{"compound": "ZrPd₅Zn₄ intermetallic", "space_group": "P4/mmm", "system": "(110) surface plane, 8.5 Å thick film", "method": "HSE06", "theoretical VBM–CBM gap [eV]": 0.00}
{"compound": "VO₂ (vanadium oxide)", "space_group": "C2/m", "method": "HISS", "remark": "doubtful", "theoretical VBM–CBM gap [eV]": 1.76, "observed": "VO2 (phase not stated): band gap 0.6 eV (approximate value)"}
{"compound": "Ti3CuAl2", "space_group": "P2/m", "system": "(001) surface, 6.8 Å film", "method": "HSE06", "theoretical VBM–CBM gap [eV]": 0.00}
{"compound": "NpBr₃ (neptunium bromide)", "space_group": "P6₃/m", "system": "(0001) surface plane, 6.5 Å thick film", "method": "PBEsol+SOC", "remark": "doubtful", "theoretical VBM–CBM gap [eV]": 0.00}
{"compound": "Ca₃MgF₈ (calcium magnesium fluoride)", "space_group": "Immm", "method": "PBEsol+D3(BJ)", "theoretical VBM–CBM gap [eV]": 6.59}
{"compound": "CeY₃S₆ (cerium yttrium sulfide)", "space_group": "P2₁/m", "system": "(010) surface plane, 7.8 Å thick film", "method": "PBEsol", "theoretical VBM–CBM gap [eV]": 0.00}
{"compound": "Ag₅Ga₄ intermetallic", "space_group": "I4/mmm", "method": "PBEsol", "theoretical VBM–CBM gap [eV]": 0.00}
{"compound": "In₂SnO₅ (indium tin oxide)", "space_group": "Cmcm", "system": "(001) surface plane, 15.7 Å thick film", "method": "SG4", "theoretical VBM–CBM gap [eV]": 1.37}